Simulation summary

When the Co interstitial (Co_i) in ordered ZnSe0.25S0.75 (space group P-43m) (ordered alloy) is calculated with DFT-HSE06, the distance from the Co atom to its nearest neighbour, S (charge +2) is 2.32 Å and the distance from the Co atom to its nearest neighbour, Zn (charge +1) is 2.56 Å.